First-principles data

* clean Ru(0001), reaction Ru(tmm)(CO)3 → C7H5O3Ru* + H* (by C-H scission; Ru(tmm)(CO)3 = tricarbonyl(trimethylenemethane)ruthenium) at a full inhibitor layer of trimethoxy(propyl)silane (bound by Si(nPr)(OMe)3 → SiC6H15O3* + ½ H2; 1.9 per nm²), 1.57 nm² cell: optB88-vdW//r2SCAN+rVV10 (remark: not checked against measurements; an unconfirmed saddle; the inhibitors move aside, over an unknown barrier) TS energy relative to separated reactants 0.27 eV, E_TS − E_IS, with the adsorbed state as initial state (IS) 0.92 eV, transition-state energy difference between the inhibited and uninhibited surfaces (inhibited − uninhibited, each at its best site) 2.99 eV
* clean W(110), reaction Mo(C6H6)2 → C12H11Mo* + H* (by C-H scission) at a full inhibitor layer of acetic acid (bound by AcOH → C2H3O2* + ½ H2; 7.4 per nm²), less one molecule per cell,, 1.48 nm² cell: optB88-vdW//r2SCAN+rVV10 (remark: not checked against measurements; a higher saddle may lie on the way; a lower path may exist; a spectator ligand has slipped on or left its metal; a structure isn't fully relaxed) TS energy relative to separated reactants 3.99 eV, transition-state energy difference between the inhibited and uninhibited surfaces (inhibited − uninhibited, each at its best site) 6.85 eV
* amorphous SiO2 with 4.1 OH per nm², reaction O-H* + MoCl5 → O-MoCl4* + HCl at a full inhibitor layer of dichlorodimethylsilane (bound by SiMe2Cl2 + H* → SiC2H6Cl* + HCl; 2.8 per nm²), 1.45 nm² cell: r2SCAN+rVV10 (remark: not checked against measurements; one patch of a glass that a learned potential made; the slab has a lower form) TS energy relative to separated reactants 0.74 eV, E_TS − E_IS, with the adsorbed state as initial state (IS) 1.25 eV, transition-state energy difference between the inhibited and uninhibited surfaces (inhibited − uninhibited, each at its best site) 1.15 eV, energy change of reaction from isolated reactants to adsorbed products 0.37 eV, overall reaction energy, separated reactants to separated products 0.18 eV
* a-HfO2 with an OH site density of 6.7 sites/nm², reaction [C4H10O3P]H* + Hf(OtBu)4 → [C4H10O3P]Hf(OtBu)3* + tBuOH (Hf(OtBu)4 = tetrakis(tert-butoxo)hafnium) at a full inhibitor layer of butylphosphonic acid (bound by BuPO3H2 + OH* → PC4H10O3* + H2O; 3.3 per nm²), 1.19 nm² cell: r2SCAN+rVV10 (remark: not checked against measurements; one patch of a glass that a learned potential made) TS energy relative to separated reactants 0.26 eV, energy change of reaction from isolated reactants to adsorbed products -0.02 eV, overall reaction energy, separated reactants to separated products 0.42 eV
* amorphous GeO2, reaction Ge-O + H2O → Ge-OH + H-O of one molecule with one Ge-O bond, at one 1.75 Å bond picked for a low transition state, with the attacked Ge bonded to 4 O, and the leaving O to 2 Ge at an angle of 126° to the bond: r2SCAN+rVV10 (remark: barely checked against measurements; a learned potential made the glass; probably about 0.2 eV too low, to judge by coupled cluster on molecules) ΔE‡ (relative to the separated gas molecule and glass) -0.13 eV, barrier height from the molecule's lowest-energy configuration adjacent to the bond 0.65 eV
* amorphous Ta2O5 with 4.7 OH per nm², reaction Ru(tmm)(CO)3 → Ru(tmm)(CO)2* + CO (Ru(tmm)(CO)3 = tricarbonyl(trimethylenemethane)ruthenium) at a full inhibitor layer of bis(dimethylamino)dimethylsilane (bound by SiMe2(NMe2)2 + H* → SiC4H12N* + C2H7N; 3.1 per nm²), 1.27 nm² cell: HSE06-D3(BJ)//r2SCAN+rVV10 (remark: not checked against measurements; from a constrained structure, not a true saddle; one patch of a glass that a learned potential made; the slab has a lower form) TS energy relative to separated reactants 4.10 eV, E_TS − E_IS, with the adsorbed state as initial state (IS) 4.54 eV, transition-state energy difference between the inhibited and uninhibited surfaces (inhibited − uninhibited, each at its best site) 3.45 eV
* clean Mo(110), reaction MoOCl4 → MoCl4* + O* at a full inhibitor layer of butylphosphonic acid (bound by BuPO3H2 → PC4H10O3* + ½ H2; 5.9 per nm²), 1.54 nm² cell: optB88-vdW//r2SCAN+rVV10 (remark: not checked against measurements; its electronic state is in doubt; other bonds change too; the inhibitors move aside, over an unknown barrier; the top may be a constrained point on the way into the layer) TS energy relative to separated reactants 7.15 eV, transition-state energy difference between the inhibited and uninhibited surfaces (inhibited − uninhibited, each at its best site) 12.75 eV
* a-Si3N4 slab terminated by NH2 (4.3 nm⁻²) and NH (4.3 nm⁻²), reaction [C4H10O3Si]H* + HfCl4 → [C4H10O3Si]HfCl3* + HCl at a full inhibitor layer of butyltrihydroxysilane (bound by Si(nBu)(OH)3 + NH2* → SiC4H11O3* + NH3; 3.4 per nm²), 1.16 nm² cell: HSE06-D3(BJ)//r2SCAN+rVV10 (remark: not checked against measurements; from a constrained structure, not a true saddle; its edge-sharing tetrahedra may be unusually reactive; one patch of a glass that a learned potential made; the slab has a lower form; the top may be a constrained point on the way into the layer) TS energy relative to separated reactants -0.60 eV
* a-TiO2 with an OH site density of 4.1 sites/nm², reaction O-H* + Ru(PhEt)(Et-chd) → O-Ru(PhEt)(Et-chd·H)* (Ru(PhEt)(Et-chd) = (1-ethyl-1,4-cyclohexadiene)(ethylbenzene)ruthenium), 1.46 nm² cell: r2SCAN+rVV10 (remark: this method missed its lab check on barriers; a higher saddle may lie on the way; a lower path may exist; one patch of a glass that a learned potential made; the saddle covers only part of the step) TS energy relative to separated reactants -0.65 eV
* amorphous MoO3 with an OH density of 4.1 nm⁻², as a model of native Mo oxide, reaction SiMe2(NMe2)2 → SiMe2(NMe2)* + NMe2* (SiMe2(NMe2)2 = bis(dimethylamino)dimethylsilane), 1.46 nm² cell: r2SCAN+rVV10 (remark: this method missed its lab check on barriers; a structure isn't fully relaxed; one patch of a glass that a learned potential made) TS energy relative to separated reactants -0.08 eV
* a-Al2O3 with an OH site density of 7.2 sites/nm², reaction O-H* + MoCl5 → O-MoCl4* + HCl at a full inhibitor layer of iodoethane (bound by EtI + H* → C2H5* + HI; 4.5 per nm²), 1.11 nm² cell: rev-vdW-DF2//r2SCAN+rVV10 (remark: not checked against measurements; from a constrained structure, not a true saddle; one patch of a glass that a learned potential made; the slab has a lower form) TS energy relative to separated reactants 0.48 eV, E_TS − E_IS, with the adsorbed state as initial state (IS) 1.58 eV, transition-state energy difference between the inhibited and uninhibited surfaces (inhibited − uninhibited, each at its best site) 1.50 eV
* bare TiN(100), reaction [C2H5O]* + Ru(tmm)(CO)3 → [C2H5O]Ru(tmm)(CO)2* + CO (Ru(tmm)(CO)3 = tricarbonyl(trimethylenemethane)ruthenium) at a full inhibitor layer of ethanol (bound by EtOH → C2H5O* + ½ H2; 6.7 per nm²), less one molecule per cell,, 1.78 nm² cell: r2SCAN+rVV10 (remark: not checked against measurements; from a constrained structure, not a true saddle) TS energy relative to separated reactants 3.15 eV, E_TS − E_IS, with the adsorbed state as initial state (IS) 3.74 eV
* hydroxylated monoclinic ZrO2(-111) with 4.5 bridging OH nm⁻², reaction O-H* + MoO2Cl2 → O-MoO2Cl* + HCl at a full inhibitor layer of (dimethylamino)trimethylsilane (bound by SiMe3(NMe2) + H* → SiC3H9* + C2H7N; 3.0 per nm²), 1.33 nm² cell: HSE06-D3(BJ)//r2SCAN+rVV10 (remark: not checked against measurements; from a constrained structure, not a true saddle; the top may be a constrained point on the way into the layer) TS energy relative to separated reactants 0.62 eV, transition-state energy difference between the inhibited and uninhibited surfaces (inhibited − uninhibited, each at its best site) 2.95 eV
* phosphosilicate glass with one P to eight Si (modelled as Si32P4O74), reaction P-O + HCl → P-Cl + H-O of one molecule with one P-O bond, mean over 3 typical bonds: r2SCAN on r2SCAN+rVV10 geometries (remark: barely checked against measurements; the glass is a bond-switching model; probably about 0.2 eV too low, to judge by coupled cluster on molecules; at some sites a higher saddle may lie on the way) ΔE‡ (relative to the separated gas molecule and glass) 2.48 eV, barrier height from the molecule's lowest-energy configuration adjacent to the bond 2.67 eV